Simulation summary

bare Rh(111) surface, surface Rh atom (bonded to 9 Rh, and to 2 C of the adsorbate; 0.2 Å above the adsorbate-free surface's top heavy atom) beside intact adsorbed C2H4, adsorbed at an areal density of 1.01/nm² | r2SCAN ΔSCF on r2SCAN+rVV10 geometries | core-level Rh 3d5/2 binding energy (from the Fermi level, calibrated to one measured line) 307.28 eV | core-level Rh 3d5/2 binding-energy shift (relative to the substrate's own line) 0.06 eV | initial-state part of the Rh 3d5/2 shift (relative to the substrate's own line) -0.21 eV | final-state (screening) part of the Rh 3d5/2 shift (relative to the substrate's own line) 0.27 eV